Simulation summary

As measured, unstrained AlP (F-43m) has an electronic permittivity of 7.5 (300 K) and a thermal conductivity of 0.9 W/(cm K) (300 K). As measured, unstrained AlP (zincblende, F-43m) has a thermal conductivity of 0.9 W/(cm K). zinc-blende aluminum phosphide (space group F-43m) (+3% (111) biaxial strain) was studied in DFT-PBEsol, where its min. optical phonon freq. at Γ (imag. as negative) equals 405.6 cm-1, its average high-frequency dielectric constant equals 8.443, its directionally averaged lattice thermal conductivity κL at 300 K equals 73.94 W/(m·K), its κL (⊥ c, 300 K) equals 72.23 W/(m·K), its κL along the c axis at 300 K equals 77.35 W/(m·K) and its average κL at 300 K (isotopically pure) equals 73.94 W/(m·K).
Hf2NSe (space group P63/mmc) was studied in DFT-r2SCAN, where its phonon contribution to the basal-plane electrical resistivity at 300 K equals 33.61 uOhm cm, its 300 K lattice-scattering resistivity along c equals 57.78 uOhm cm, its dimensionless electron–phonon coupling λel-ph equals 0.856 and its electron mean free path at 300 K equals 3.377 nm.
InAl3SbAs3 (space group Pm) was studied in DFT-PBEsol, where its electron effective mass equals 0.08 m₀.
MoVS₃Se (space group P3m1) was studied in r2SCAN+D3(BJ), where its min. optical phonon freq. at Γ (imag. as negative) equals 31.98 cm-1.
Within PET-OMat-S (machine-learned potential), TaRu₃Ge₂ (space group P4/mmm) (+0.8% uniaxial deformation along [001]) is found to have a min. optical phonon freq. at Γ (imag. as negative) of 54.28 cm-1.
Within DFT-HSE06, Sr₄SbAs₃H₄ (space group Cm) is found to have a volume of 23.4 A^3/atom.
Within DFT-PBEsol, In₃AlSb₂As₂ (space group C2) (2 GPa) is found to have a volume of 28.7 A^3/atom.
Within DFT-HSE06, Hf₃NbCN₃ (space group Pm-3m) is found to have a near-Fermi-level density of states (DOS, window half-width ≈ 0.2 eV) of 0.285 states/eV per atom.